{"compound": "MoH", "space_group": "P63/mmc", "method": "rev-vdW-DF2", "shortest H-H distance [Å]": 2.372, "shortest H-Mo distance [Å]": 2.059, "shortest Mo-Mo distance [Å]": 2.909}
{"compound": "γ-VH2", "space_group": "Fm-3m", "method": "rev-vdW-DF2", "shortest H-H distance [Å]": 2.098, "shortest H-V distance [Å]": 1.817, "shortest V-V distance [Å]": 2.967}